Computed values

| formula | theory | remark | result |
|---|---|---|---|
| Pnma La2TiO5(100) on Fm-3m NaCl(100) | r2SCAN+rVV10 | - | interface separation energy 0.754 J/m^2; shortest distance across the interface 2.15 Å; dipole potential step across the interface 0.760 eV |
| Fm-3m CaO(100) on Fm-3m HoN(100), fit 2 | r2SCAN+rVV10 | - | interface separation energy 0.533 J/m^2; shortest distance across the interface 2.53 Å; dipole potential step across the interface -0.906 eV |
| cubic scandium nitride (100) on a cubic gadolinium titanate (100) substrate | r2SCAN+rVV10 | - | interface separation energy 0.753 J/m^2; shortest distance across the interface 1.98 Å; dipole potential step across the interface -0.327 eV |
| Im-3m Fe(100) on Fm-3m MgO(100) | r2SCAN+rVV10 | this method failed a lab check: work of separation | interface separation energy 2.01 J/m^2 |